DFT results

Zr2CrZn in P4/mmm, Ni substituting for Cr, 1 in 8; r²SCAN+rVV10; substitution energy: -3.07 eV
BaTeO4 in P21/c, Se substituting for O (site 3 of 4), 1 in 32; r²SCAN+D3(BJ)-ATM (remark: doubtful: it includes the strain energy of another functional's geometry); substitution energy: 3.26 eV
Mg3Cd3S4Te2 in P3m1, I substituting for Te (next to 1 Cd and 3 Mg), 1 in 8; r²SCAN (remark: doubtful); substitution energy: 0.69 eV
In$_8$P$_4$As$_3$Sb in P3m1, no. 156, As-site Se (site 3 of 3), substituted fraction x = 1/9; r²SCAN+SOC (remark: doubtful: it includes the strain energy of another functional's geometry); substitution energy: 0.27 eV